Calculated properties

## AlTaO$_{4}$ [Cmmm]
DFT-r2SCAN results
direction-averaged optical dielectric constant: 4.274
directionally averaged long-wavelength refractive index: 2.067